{"compound": "CdHgSeTe", "space_group": "P3m1", "method": "SevenNet-0 (machine-learned potential)", "formation energy per atom [eV/atom]": -0.35}
{"compound": "K₃NbSe₄", "space_group": "R3c", "method": "r²SCAN", "formation energy per atom [eV/atom]": -1.32}
{"compound": "HgSnSe₃", "space_group": "P3m1", "method": "PBEsol+D3", "remark": "doubtful: it includes the strain energy of another functional's geometry", "formation energy per atom [eV/atom]": -0.20}
{"compound": "ZrTe₂O₈", "space_group": "P3̄m1", "method": "PBE+D3(BJ)", "formation energy per atom [eV/atom]": -1.43}
{"compound": "ZrMoN₂", "space_group": "P6̄m2", "method": "PET-OMat-S (machine-learned potential)", "formation energy per atom [eV/atom]": -0.96}
{"compound": "YLu₃O₆", "space_group": "Cm", "method": "GGA-PBEsol", "formation energy per atom [eV/atom]": -3.56}
{"compound": "Ge5STe4", "space_group": "Cm", "method": "GGA-PBE", "remark": "doubtful: it includes the strain energy of another functional's geometry", "formation energy per atom [eV/atom]": -0.09}
{"compound": "Sn₄Se₃S₅", "space_group": "Cm", "method": "r²SCAN", "remark": "doubtful: it includes the strain energy of another functional's geometry", "formation energy per atom [eV/atom]": -0.45}